DFT results

## Br adatom on Br-precovered (6.5 per nm²), Si-terminated NbSi2(10-12), surface cell area 1.53 nm²
rev-vdW-DF2 results
remark: the surface itself rearranges
shortest Br-Si distance (adsorbate Br, surface Si): 2.54 Å
shortest Br-Nb distance (adsorbate Br, surface Nb): 2.73 Å